Computed values

formula, space group, functional, N_v at 300 K [cm^-3], ΔE to next VB (same spin) [eV], E_VBM − E_VBM(opposite spin) [eV]
Cl6 Mg1 Na1 Ti1, "C2/c, monoclinic", r²SCAN+U, 2.3e+20, 0.00, 1.69
Cs2 K3 O6 Pu1, "C2/m, monoclinic", r²SCAN, 7.3e+20, 0.01, 0.04